Computed values

## C4 Mo1 Ti2 W1 (C2/m)
DFT-r2SCAN results
a-axis lattice constant: 10.23 Å
lattice parameter b: 3.059 Å
c lattice constant: 5.302 Å
mass density: 8.602 g/cc
average distance from each atom to its closest neighbor: 2.164 Å
β (conventional cell): 99.93 degrees

## Mg1 O6 Pr2 Sn1 (P4/mmm), at 5 GPa
DFT-PBEsol results
a-axis lattice constant: 3.910 Å
c lattice constant: 7.866 Å
mass density: 7.191 g/cc
average distance from each atom to its closest neighbor: 2.076 Å
shortest Pr–neighbor distance in the first coordination shell: 2.583 Å
maximum distance from Pr to its first-shell neighbors: 2.977 Å

## lacunar spinel V4AlS8 (F-43m), +1.12% shear strain between [001] and [110]
MACE-MPA-0 (machine-learned potential) results
strain energy per atom: 0.327 meV/atom
shear stress τ: 0.535 GPa

## ordered Zr0.5Hf0.5N (P4/mmm)
DFT-PBEsol results
remark: without LO-TO splitting
highest optical phonon frequency at Γ: 526 cm⁻¹

## HfTiS2Se2, sheet
AM05 results
remark: doubtful: it includes the strain energy of another functional's geometry
enthalpy of formation: -1.35 eV atom⁻¹

## Al2 Mo1 (Cmmm)
LAK results
electronic density of states near the Fermi level (within about 0.2 eV): 0.684 states/eV per atom

## In1 S6 Sb2 Sc1, freestanding sheet
DFT-PBEsol results
average distance from each atom to its closest neighbor: 2.566 Å
geometric thickness (center to center of the outermost atoms): 6.313 Å
a-axis lattice constant: 3.770 Å
lattice parameter b: 6.735 Å
S-site bond distance averaged over the first neighbor shell: 2.685 Å

## Ca2OsGaO6 (Fm-3m)
DFT-r2SCAN results
remark: not the ground state
mass density: 6.292 g/cc
average distance from each atom to its closest neighbor: 2.088 Å
a-axis lattice constant: 7.721 Å
mean bond length between the Ca site and its 12 nearest neighbours: 2.730 Å

## Au3 Bi1 (Fm-3m)
DFT-r2SCAN results
theoretical electronic band gap: 0.00 eV

## Al1 As1 B1 Sb1 (R3m)
SevenNet-l3i5 (machine-learned potential) results
volume: 21.2 Å3/atom

## Al1 B1 N2 (P3m1)
vdW-DF results
hole effective mass (harmonic mean over directions): 0.804 mₑ

## Ge2 Mg3 O7 (Cmc21)
MACE-MPA-0 (machine-learned potential) results
volume: 9.9 Å3/atom